DFT results

With r²SCAN, we obtain for NaCu(IO3)3 [P-1] a ⟨q_Bader⟩(Na) of 0.91 e, a ⟨q_Bader⟩(Cu) of 1.29 e, a ⟨q_Bader⟩(I) of 2.68 e and a ⟨q_Bader⟩(O) of -1.14 e.
Calculations on K2AgAs [Cmcm, no. 63] with r²SCAN+rVV10 yield a hydrostatic pressure coefficient of the energy gap of 4.3 meV/GPa, a calculated band gap volume deformation potential of -0.11 eV, a calculated a_V (lowest direct gap) of 0.45 eV and a bulk modulus under hydrostatic loading of 25.0 GPa.
Calculations on Ti5AlSb2 [I4/mcm] with r²SCAN yield a formation energy from the elements of -0.57 eV/atom.
Calculations on Hf6MnPt2 [Amm2, no. 38] with r²SCAN yield a DOS at E_F of 0.99 per eV per atom.
Calculations on BaNiZn2Ga [P4/mmm] with r²SCAN yield a spectral reflectance R(λ) at 450 nm of 59 %, a spectral reflectance R(λ) at 550 nm of 57 %, a spectral reflectance R(λ) at 633 nm of 54 % and a spectral reflectance R(λ) at 650 nm of 52 %.
Calculations on RbFeHfS3 [P-1, no. 2] with r²SCAN yield a total magnetic moment per atom of 0.00 μB per atom.
Calculations on Ti4Ru7Sb6 [Im-3m, no. 229] with r²SCAN yield an absolute value of eQV_zz/h at the antimony nucleus of 2.67 MHz and a highest zero-field quadrupole resonance frequency of the Sb nuclei of 0.802 MHz.
Calculations on La2Zr3Sn4 [P21/c] with r²SCAN yield a calculated band-gap energy of 0.00 eV.